## La₈Bi₄SbTe₃ in R3̄m
PBEsol results
density of states within about 0.4 eV of the Fermi energy: 0.433 states/eV per atom

## Ti3Pd5 in P4/mmm
TPSS results
density of states within about 0.4 eV of the Fermi energy: 0.786 states/eV per atom